VNiSi (P2_1/m) by r²SCAN -> states at the Fermi level 0.53 per eV per atom
YCoGa3Ge (I4mm) by r²SCAN -> states at the Fermi level 0.25 per eV per atom
Ca3Ni2Zn9 (Immm) by r²SCAN -> states at the Fermi level 0.44 per eV per atom
Fe13O14 (R-3) by r²SCAN+U -> states at the Fermi level 0.46 per eV per atom
BaPdPtAu3 (P-6m2) by r²SCAN -> states at the Fermi level 0.27 per eV per atom
LaPd2Sb2 (I4/mmm) by r²SCAN -> states at the Fermi level 0.31 per eV per atom
Ca6Pd3Au (P21/m) by r²SCAN -> states at the Fermi level 0.53 per eV per atom
HfZr2 (Pnma) by r²SCAN -> states at the Fermi level 0.71 per eV per atom
FeNiSi2 (Cm) by r²SCAN -> states at the Fermi level 0.14 per eV per atom
Ti2Ni2SnSb (R3m) by r²SCAN -> states at the Fermi level 0.57 per eV per atom
Sc2Ir3Ga9 (Cmcm) by r²SCAN -> states at the Fermi level 0.27 per eV per atom
Ca3Mn2Ir2O12 (P1) by r²SCAN+U -> states at the Fermi level 0.17 per eV per atom
Sr2IrZn3Ga4 (P-4m2) by r²SCAN -> states at the Fermi level 0.45 per eV per atom
Ta2NbIn (P4/mmm) by r²SCAN -> states at the Fermi level 0.45 per eV per atom
Sr3InO (P6_3/mmc) by r²SCAN+rVV10 -> states at the Fermi level 0.41 per eV per atom
Pd2CuZn8 (P-1) by r²SCAN -> states at the Fermi level 0.26 per eV per atom
Ba2RhIr (Amm2) by r²SCAN -> states at the Fermi level 0.51 per eV per atom
BaSrSb2As2 (Pm) by r²SCAN+rVV10 -> states at the Fermi level 0.29 per eV per atom
In3ZrSe6 (P2_1/m) by r²SCAN+rVV10 -> states at the Fermi level 0.22 per eV per atom
CoGe3 (Cmce) by r²SCAN -> states at the Fermi level 0.39 per eV per atom
Pd2GeSb (Pmc2_1) by r²SCAN -> states at the Fermi level 0.41 per eV per atom
K3NaHg2F9 (P-3m1) by r²SCAN -> states at the Fermi level 0.16 per eV per atom
Y2SiP (Cmcm) by r²SCAN -> states at the Fermi level 0.29 per eV per atom
L12 FePd3 by r²SCAN -> states at the Fermi level 0.46 per eV per atom